First-principles data

Formula; Space group; Case; Functional; Mean outward shift of the defect site's first shell of neighbours [Å]; Largest shift of a host atom [Å]
hafnium palladium hydride Hf2PdH2; I4/mmm, no. 139; neutral V_H center, 25 atoms/cell; r²SCAN; -0.024; 0.065
strontium gold bismuth oxide Sr2AuBiO6; C2/m, no. 12; neutral V_Au center, 50 atoms/cell; HSE06; 0.118; 0.164